First-principles data

Ir(CH2CHCHCH2)(a) → Ir(a) + CH2CHCHCH2(a) on the (111) face of iridium by rev-vdW-DF2 → Ir-C distance in the transition state (breaking bond) 2.45 Å, magnitude of the transition state's imaginary frequency (rigid slab) 72 cm-1, net Bader charge on the adsorbate in the transition state -0.12 e, zero-point correction to the forward barrier -0.05 eV
breakdown of Ir(CH2CHCH2)(CO)2 already adsorbed on Al/Ir-terminated IrAl(110) into Ir(CH2CHCH2)(CO)* and CO* by rev-vdW-DF2 → Ir-C distance in the transition state (breaking bond) 2.84 Å, magnitude of the transition state's imaginary frequency (rigid slab) 41 cm-1, net Bader charge on the adsorbate in the transition state -0.74 e, zero-point correction to the forward barrier -0.01 eV
Ir(CO)3* → Ir(CO)2* + CO* on Si-terminated IrSi(011) (lattice parameters b < a < c) by rev-vdW-DF2 → Ir-C distance in the transition state (breaking bond) 2.35 Å, magnitude of the transition state's imaginary frequency (rigid slab) 133 cm-1, net Bader charge on the adsorbate in the transition state -1.02 e, zero-point correction to the forward barrier -0.03 eV